formula, symmetry, theory, remark, electron effective mass m* [m_0]
SnGe3Se8, C2, GLLB-SC, -, 0.36
In5GaTeSe5, "Cm, #8", DFT (LDA), doubtful: the gap is so narrow that the bands may be inverted, 0.06
YZnPS, "R-3m, #166", r2SCAN+D3(BJ), -, 0.38
rubidium potassium platinum telluride RbKPtTe2, "Imm2, #44", AM05, doubtful, 0.40